DFT results

Q: What does PBEsol give for LuNbO4 (space group Cmcm)?
A: The Debye temperature derived from elastic moduli is 314.4 K.